Calculated properties

HSE06 run on tetragonal TiAu3Zn2 (P4/mmm), (1 1 0)-oriented surface, 10.8 Å thick layer finished: net spin moment = 0.22 μ_B/atom
PBEsol run on monoclinic Ni4Co3In3 (P2/m) finished: net spin moment = 0.56 μ_B/atom
optB86b-vdW run on orthorhombic Mn3Re3Cd2Ge4 (Cmmm) finished: net spin moment = 0.72 μ_B/atom
PBEsol run on trigonal Fe3Co2Pt (P-3m1), (10-10)-oriented surface, 10.5 Å thick layer finished: net spin moment = 2.05 μ_B/atom
PBEsol run on cubic TiRuFeGe (F-43m), (1 1 0)-oriented surface, 6.2 Å thick layer finished: net spin moment = 0.20 μ_B/atom
HSE06 run on Cs2NaTiF6 (Fm-3m), (110) surface, 12.3 Å film finished: net spin moment = 0.10 μ_B/atom
LDA run on Mn2FeCo, (11-20)-oriented slab, approximately 7 Å thick, with Ni on the outermost Mn sites (remark: doubtful) finished: net spin moment = 0.77 μ_B/atom
optB86b-vdW run on MgMnGe (P4/nmm), (100) surface, 9.6 Å film finished: net spin moment = 0.71 μ_B/atom
HSE12s run on tetragonal LuFe2Si2 (I4/mmm), (1 0 0)-oriented surface, 5.8 Å thick layer finished: net spin moment = 1.21 μ_B/atom
LDA run on tetragonal Zr3Fe2Ir (P4/mmm), (1 1 0)-oriented surface, 9.0 Å thick layer finished: net spin moment = 0.23 μ_B/atom
r2SCAN run on rhombohedral Ni3Cu2 (R-3m), (10-11)-oriented surface, 8.5 Å thick layer finished: net spin moment = 0.43 μ_B/atom
HISS run on Mo4AlS8 (I-4m2), (001) surface, 9.7 Å film finished: net spin moment = 0.08 μ_B/atom
HISS run on orthorhombic InRuCo2C (Cmmm) finished: net spin moment = 0.54 μ_B/atom
PBEsol run on tetragonal Ba2Cu2CoO2Se2 (I4/mmm) finished: net spin moment = 0.23 μ_B/atom
HSE06+D3(BJ) run on Hf4VS8Se2 (Cm), sheet, 2 layers finished: net spin moment = 0.07 μ_B/atom
HSE06 run on trigonal Mn9Si2Ge (P-3m1) finished: net spin moment = 3.22 μ_B/atom
LDA run on monoclinic Cr4Fe (C2/m) finished: net spin moment = 0.31 μ_B/atom
r2SCAN run on Mn3PtS8 (R-3m) finished: net spin moment = 0.75 μ_B/atom
r2SCAN run on MnFeB3 (Cmcm) finished: net spin moment = 0.80 μ_B/atom
LDA run on rock-salt plutonium monobismuthide, (1 1 0)-oriented surface, 6.7 Å thick layer (remark: not the ground state) finished: net spin moment = 2.60 μ_B/atom
PBEsol run on orthorhombic Ti5MoMn6 (Immm), (0 0 1)-oriented surface, 18.7 Å thick layer finished: net spin moment = 0.16 μ_B/atom
LDA run on monoclinic Fe2PdNi6 (C2/m) finished: net spin moment = 1.05 μ_B/atom
PBEsol run on CaRuO3 (calcium ruthenium trioxide), (001)-oriented slab, approximately 8 Å thick, with Se on the outermost O sites finished: net spin moment = 0.10 μ_B/atom
r2SCAN+rVV10 run on hexagonal Ba3MnN3 (P63/m), (0001)-oriented surface, 5.4 Å thick layer finished: net spin moment = 0.14 μ_B/atom
r2SCAN-L run on tetragonal Cr2MoAu12 (I4/m) finished: net spin moment = 0.64 μ_B/atom
r2SCAN run on Fe4CoPd2Ni (P4/mmm) finished: net spin moment = 1.83 μ_B/atom
r2SCAN run on Ti3IrCo2 (P-3m1), (10-10) surface, 7.3 Å film (remark: doubtful) finished: net spin moment = 0.14 μ_B/atom
r2SCAN run on cubic RuFeRhGa (F-43m), (1 1 0)-oriented surface, 4.2 Å thick layer finished: net spin moment = 1.27 μ_B/atom
r2SCAN run on monoclinic Ni3Cu (C2/m), (0 1 0)-oriented surface, 3.7 Å thick layer finished: net spin moment = 0.59 μ_B/atom
r2SCAN+rVV10 run on hexagonal VNi6Ge6 (P6/mmm), (10-11)-oriented surface, 3.8 Å thick layer finished: net spin moment = 0.29 μ_B/atom
r2SCAN run on tetragonal Cs2VCl4Br2 (I4/mmm) finished: net spin moment = 0.11 μ_B/atom
HSE06 run on tetragonal YCr2CoC (P4/mmm) (remark: doubtful: it relaxed to a cell whose proportions differ from the given one's by over 8%) finished: net spin moment = 1.51 μ_B/atom